Computed values

Calculations on CdGa35Al3N39 (R3) with DFT (r2SCAN) (remark: the magnetic order is undecided) yield a largest atom-resolved magnetic moment of 0.08 μB, a saturation magnetisation μ_0M_s of 0.01 T and an absolute DOS spin polarization at E_F of 51 %. With G0W0 with spin-orbit coupling, we obtain for LaInSe2 (R-3m) a theoretical E_gap of 1.91 eV. Calculations on Hf₃N₂Sn₂ (R3̄m, rhombohedral) with DFT (r2SCAN) yield a V/N of 16.3 Å3/atom. Calculations on a (110)-oriented Fe₃NiZr₂ surface (Pmma, orthorhombic) with DFT (r2SCAN) yield a surface energy of 2.31 J/m². With DFT-PBEsol, we obtain for the (001) surface of MgIn3As3Te (C2/m) a work function Φ of 6.33 eV. Calculations on Ca₇Co₄N₁₂Na₅ (Pm, monoclinic) with hybrid DFT (HSE06) yield a theoretical minimum direct energy gap of 1.40 eV. Calculations on BeO₉Si₄ (C2, monoclinic) (carriers: electrons) with HSE06 with spin-orbit coupling where it matters, at 300 K yield an electron density-of-states effective mass (HSE06) of 0.50 mₑ. With DFT (r2SCAN), we obtain for As₈Fe₈NaSr₃ (C2/m, monoclinic) a crystal density of 5.59 g/cm3, a formation energy with respect to competing phases of 3 meV/atom, an atomization energy per atom of 3.89 eV atom⁻¹ and a DOS at E_F of 0.35 per eV per atom.